First-principles data

Crystal	Symmetry	Case	Method	Result
CsLi11TaSb3S16	P2_1	-	r2SCAN+rVV10	density 2.81 g/cm³; energy relative to competing phases 29 meV/atom; cohesive energy (E_coh) 3.72 eV/atom
CaLuCuS3	Pnma	(0 0 1)-oriented surface	r²SCAN	surface formation energy 0.72 J/m2
Na2SiTe3	P4_2/mcm	-	r²SCAN	heat of formation -0.46 eV/atom
Ca5Ag2Bi	I4/mcm	neutral Bi vacancy, Bi-rich	r²SCAN	formation energy E_f 3.04 eV